Computed values

[PBEsol] BaO6PbTi2 (Amm2), under 5 GPa pressure: lowest zone-center optical phonon frequency (negative if imaginary) = 36.64 1/cm, average high-frequency dielectric constant = 7.090, orientationally averaged refractive index in the long-wavelength limit = 2.663
[optB88-vdW] KRbTeZn (F-43m), constrained to the RbKHgTe lattice: bulk modulus = 16 GPa